At the HISS level, a Si dangling bond (backed by two Si and one Ge, a centre of the Pb family) with B in place of the Si near the interface of SiO2 on Si0.75Ge0.25(001) strained to Si (0.9 Å into the Si0.75Ge0.25 from interface 1) (remark: one site in one model; not checked against measurements) shows a passivation reaction energy (negative if exothermic) exchanging atoms with α-rhombohedral B and Si (Fermi level at mid-gap of Si0.75Ge0.25) of 0.12 eV.